Task: estimate the HSE06 result for BaSr₃Bi₄O₁₂ [P1, no. 1].
Answer: computed minimum vertical gap between the valence and conduction bands 1.99 eV, computed band gap in the presence of spin-orbit coupling 0.96 eV and computed minimum direct band gap with spin-orbit coupling 1.88 eV

Task: estimate the r²SCAN result for BaCd2F7 [I4/mmm].
Answer: free-carrier plasma energy without interband screening 1.06 eV, minimum unscreened ħω_p over polarizations 0.95 eV, lowest plasmon frequency 1.39 eV, spectral width of the transmission window above the plasmon 8.42 eV, solar absorptance of an opaque sample 84 % and daylight transmission at 10 nm thickness 96 %